Calculated properties

Q: What does WC give for ordered OsSi0.5Ge0.5 [P2_1] (remark: doubtful: it includes the strain energy of another functional's geometry)?
A: The alloy formation enthalpy from the P213 parent compounds OsGe and OsSi is 11.74 meV atom⁻¹.